Simulation summary

Ta₄VMo, (110) film, ca. 9 Å thick, outermost vanadium exchanged for titanium
functional: DFT-r2SCAN
density of states N(E) averaged over approximately EF ± 0.2 eV: 1.113 states/eV per atom

Pb₈S₄Te₃Se, sheet
functional: DFT-PBEsol
remark: doubtful
electron affinity: 3.18 eV

Li₂HgSnTe₄ (space group I-42m, #121), Pb(Sn), 1 in every 4 substituted
functional: DD-RSH-CAM
theoretical largest gap near EF: 0.943 eV
theoretical ε(lowest unoccupied) − ε(highest occupied): 0.943 eV

(100)-oriented CaZn₂AlSi surface (space group Imm2, #44), thickness t = 12.0 Å
functional: DFT-PBEsol
theoretical band gap: 0.00 eV

Ta₃NbP₄ (space group Cm, #8)
functional: PET-OMAD-S (machine-learned potential)
compression modulus: 166 GPa

BaP₂O₄H₄ (space group Ccce, #68), neutral Cuᵢ, 44-atom supercell
functional: HSE06+D3(BJ)
theoretical largest gap near EF: 3.102 eV
theoretical ε(lowest unoccupied) − ε(highest occupied): 1.361 eV
M_tot per cell: 1 μB
maximum local spin moment: 0.058 μB

(001)-oriented CuPtBiS₃ surface (space group P2₁2₁2₁, #19), thickness t = 12.5 Å
functional: DFT-r2SCAN
E_vac − E_VBM: 5.14 eV

TiV₆Mn₂ (space group C2/m, #12)
functional: DFT-HSE06
theoretical band gap: 0.00 eV

ZrSc3Co8Al4 (space group Pm-3m)
functional: DFT-PBEsol
remark: doubtful
spin polarisation of the electronic states near the Fermi level: 9.91 %

NbPdGe (space group P-62m, #189), neutral V(Nb), 27-atom supercell
functional: DFT-r2SCAN
average outward relaxation of the first-neighbor shell around the defect: -0.025 Å
maximum host-atom displacement: 0.131 Å

Li2MnTeO6 (space group C2), (100) surface, 7.1 Å film
functional: HISS
maximum local spin moment: 2.756 μB

(10-10)-oriented Ni₂Cu₃Al₃ surface (space group P-62m, #189), thickness t = 16.8 Å
functional: DFT-r2SCAN
work function: 4.65 eV

alpha′-Ag₃In, Cr(Ag), 1 in every 24 substituted
functional: DFT-HSE06
remark: doubtful
density of states N(E) averaged over approximately EF ± 0.4 eV: 0.288 states/eV per atom
M_tot per cell: 4.274 μB

CaTi2O4-type MgAl₂O₄, Cd(Mg), 1 in every 6 substituted
functional: DFT-PBEsol
energy of substitution: 4.07 eV

Ta₂CN (space group Cmc2₁, #36)
functional: HSE03
theoretical band gap: 0.00 eV

PdTaF₆ (space group C2/m, #12), sheet, layer count 2
functional: HSE06+D3(BJ)
work function: 5.97 eV

LiBa₂Sr₂Bi₃O₁₂ (space group Fmmm, #69)
functional: DFT-HSE06
V/N: 14.8 Å3/atom

Cu3PS4 (space group Pmn21)
functional: DFT-HSE06
theoretical largest gap near EF: 2.594 eV
theoretical ε(lowest unoccupied) − ε(highest occupied): 2.594 eV

RhMnSe₄ (space group P2/m, #10), sheet, 1L
functional: DFT (LDA)
work function: 5.54 eV

Ti₃Au₂In (space group P4/mmm, #123), neutral Ti(In), 24-atom supercell
functional: DFT-r2SCAN
remark: doubtful
M_tot per cell: 15.09 μB

Ag2CuAl9 (space group P-3)
functional: DFT-r2SCAN
density of states N(E) averaged over approximately EF ± 0.4 eV: 0.349 states/eV per atom

cubic KTaO₃, Mg(K), 1 in every 8 substituted
functional: r²SCAN+D3(BJ)-ATM
remark: doubtful: the cell's symmetry or starting geometry may have kept it from a lower structure
theoretical largest gap near EF: 2.827 eV
lab value: KTaO3 (Pm-3m): band gap = 3.6 eV (n-type)

NiAu₄Ag (space group P4/mmm, #123)
functional: HSEsol
theoretical band gap: 0.00 eV

(110)-oriented Li₂ZnGeO₄ surface (space group Pmn2₁, #31), thickness t = 8.2 Å
functional: HISS
E_vac − E_VBM: 7.72 eV